Calculated properties

Q: What does PW91 give for a free-standing 2D crystal of PdNb2SeS5 (remark: doubtful: it includes the strain energy of another functional's geometry)?
A: The ΔE_mix vs. isostructural 2D PdNb2S6 and 2D PdNb2Se6 is 3.460 meV/atom.